Simulation summary

hexagonal Y3PdAl3Si2 [P-62m] | mBEEF (remark: doubtful: it includes the strain energy of another functional's geometry) | formation enthalpy -0.87 eV atom⁻¹
monoclinic Pd5Se4 [P21/c] | HSE06 hybrid DFT (remark: doubtful: it includes the strain energy of another functional's geometry) | formation enthalpy -0.40 eV atom⁻¹
orthorhombic V3W2Mo3 [Immm] | DFT (PBEsol) | formation enthalpy -0.11 eV atom⁻¹
tetragonal CsTlSe2 [I4/mcm] | DFT-LDA | formation enthalpy -0.79 eV atom⁻¹
tetragonal SrAgAl6 [P4/mmm] | rMS-RPBEl | formation enthalpy -0.16 eV atom⁻¹
rhombohedral Ga13CN [R3m] | r2SCAN+SOC | formation enthalpy 0.08 eV atom⁻¹
rhombohedral In4Bi3SbO8 [R-3m] | HSE06 hybrid DFT (remark: doubtful: it includes the strain energy of another functional's geometry) | formation enthalpy -1.16 eV atom⁻¹
orthorhombic Hf3Zr2ScCoBi2 [Ama2] | DFT (PBEsol) | formation enthalpy -0.37 eV atom⁻¹